formula  case  functional  result
insertion channel of the gas-phase GeH2 + SiHCl3 reaction leading to GeH3SiCl3  -  ωB97X-D3(BJ)  d(Si–H) of the broken bond in the product 3.19 Å; Mayer bond index for the cleaved Si-H bond in the product 0.00; length of the new silicon–germanium bond in the reaction product 2.35 Å; Mayer bond order of the product's new silicon–germanium bond 0.97; length of the new germanium–hydrogen bond in the reaction product 1.53 Å; Mayer bond order of the product's new germanium–hydrogen bond 0.95
transition state in the aqueous cleavage of the Si-H bond of Si(SiH3)3-H (a cluster model of silicon) by water  no further explicit waters, etchant at 1 mol/L, direct path with no adduct; at this point: Si-O forms, Si-H breaks and H transfer  B3LYP-D4/C-PCM  Si–H distance to the leaving group 1.916 Å; imaginary frequency magnitude 1255 1/cm; length of the forming Si–O bond 1.857 Å; entering group–reaction centre–leaving group angle 68 degrees
oxidative addition reaction Ir(CH2CHCH2)(CO)3 + SiH2Cl2 → IrH(CH2CHCH2)(SiHCl2)(CO)3 in the gas phase  -  ωB97X-D3(BJ)  d(Si–H) of the broken bond in the product 2.53 Å; Mayer bond index for the cleaved Si-H bond in the product 0.12; length of the new iridium–silicon bond in the reaction product 2.36 Å; Mayer bond order of the product's new iridium–silicon bond 0.78; length of the new iridium–hydrogen bond in the reaction product 1.62 Å; Mayer bond order of the product's new iridium–hydrogen bond 0.74
second intermediate in the aqueous oxidation of the Si-H bond of Si(SiH3)(SnH3)(OH)-H (a cluster model of SiGeSn) by peracetic acid  3 further explicit waters, etchant at 1 mol/L, multistep oxidation; at this point: adduct  B3LYP-D4/C-PCM  Si–H distance to the leaving group 1.480 Å
gas-phase formation of SiI2(OCH3)2 and H2 from SiHI2OCH3 and CH3OH by protonolysis  -  ωB97X-D3(BJ)  length of the reacting Si–H bond in the first reactant 1.47 Å; Si-H Mayer BO (reacting bond, reactant 1) 0.95; Hirshfeld partial charge on the Si atom of the first reactant 0.32 e; second reactant's reacting H–O bond length 0.96 Å; MBO(H–O) for the reacting bond in the second reactant 0.98
third transition state in the aqueous cleavage of the Si-H bond of Si(OSiH3)(SiH3)2-H (a cluster model of silicon's native oxide) by OH⁻ with N(CH3)4⁺  3 further explicit waters, etchant at 1 mol/L, its parts already together, associative path; at this point: H transfer  B3LYP-D4/C-PCM  Si–H distance to the leaving group 3.444 Å; imaginary frequency magnitude 423 1/cm